Simulation summary

With r2SCAN+rVV10//rev-vdW-DF2, we obtain for the reaction Ir(EtCp)(chd)* → Ir(chd)* + (EtCp)* on Ir(211) precovered with 7.7 O per nm² (1.82 nm² cell, chd: 1,3-cyclohexadiene) (remark: the same calculation in rev-vdW-DF2 missed its lab check on clean surfaces' barriers; an adsorbate's ring lies on the surface, and has nearly left its metal; the barrier may be too high, as the path starts above the reactants' lowest state) an activation energy (E<sub>a</sub>) relative to the adsorbed reactant state of 0.80 eV.
Calculations on Rh(acac)(CO)<sub>2</sub>* → Rh(CO)<sub>2</sub>* + acac* (acac = acetylacetonate) on Rh(211) with a preadsorbed NH layer of 7.9 per nm² (1.78 nm² cell, acac: acetylacetonate) with r2SCAN+rVV10//rev-vdW-DF2 (remark: the same calculation in rev-vdW-DF2 missed its lab check on clean surfaces' barriers; DFT didn't follow the whole path; the slab's lower magnetic state isn't used) yield an activation energy (E<sub>a</sub>) relative to the adsorbed reactant state of 1.30 eV and an apparent activation energy relative to the gas-phase reactant of -0.95 eV.
With RPBE//rev-vdW-DF2, we obtain for RuOF<sub>4</sub>* dissociation to RuOF<sub>3</sub>* + F* on O/Ru(0001) with 9.8 O atoms/nm² (surface cell area 1.02 nm²) (remark: the layer rearranges into a higher form than its reference, and a lower one may exist; the barrier may be too high, as the path starts above the reactants' lowest state; the path may rise further; only an estimate, as no saddle converged) an activation energy (E<sub>a</sub>) relative to the adsorbed reactant state of 0.72 eV.
With rev-vdW-DF2, we obtain for CH<sub>2</sub>N* dissociation to CH<sub>2</sub>* + N* on the RuAl(110) surface exposing both Al and Ru (remark: this method missed its lab check) an activation energy (E<sub>a</sub>) relative to the adsorbed reactant state of 1.70 eV.
Calculations on the elementary step Al(CH<sub>3</sub>)<sub>3</sub>* → Al(CH<sub>3</sub>)<sub>2</sub>* + CH<sub>3</sub>* on the Mo(110) surface precovered by acetylacetonate (2.3 per nm²) (1.75 nm² cell, acac: acetylacetonate) with r2SCAN+rVV10//rev-vdW-DF2 (remark: the same calculation in rev-vdW-DF2 missed its lab check on clean surfaces' barriers; the layer has a lower arrangement that the search missed) yield an activation energy (E<sub>a</sub>) relative to the adsorbed reactant state of 0.21 eV and an apparent activation energy relative to the gas-phase reactant of -1.32 eV.